RPBE run on BaTiO3 [Pm-3m, #221], using the PbTiO3 cell parameters finished: calculated band-gap energy = 1.8 eV; vs experiment: unstrained BaTiO3 (Pm-3m): band gap = 3.41 eV (thermal gap from high-temperature equilibrium conductivity (above 600 C), conductivity minimum vs PO2)
DFT (PBE) run on TaCSi [Fdd2, #43], at p = 1.5 GPa finished: length of lattice vector a = 5.311 Å, c-axis length = 7.573 Å, ρ = 10.03 g/cc, nearest-neighbor distance averaged over all atoms = 2.031 Å
SCAN run on InScGaAlSe6 [R3, #146] (remark: doubtful) finished: electron effective mass = 0.17 m₀
PET-OMat-S (machine-learned potential) run on CdGa2S4 [Fd-3m, #227] finished: wavenumber of the lowest-lying optical phonon at the Brillouin zone centre (negative if imaginary) = 67.13 1/cm